ZrNiAl4 in Cmcm by r2SCAN meta-GGA => average volume of zirconium atoms by Bader partitioning 16.2 Å3, average volume of nickel atoms by Bader partitioning 27.0 Å3, average volume of aluminum atoms by Bader partitioning 12.9 Å3
Cs2ZnGe2O6 in No. 20 by r2SCAN shifted to the HSE06 gap => a-axis refractive index at 589 nm 1.73, real part of the refractive index for E ∥ b at 589 nm 1.75, refractive index for 589 nm light polarised parallel to the c-axis 1.73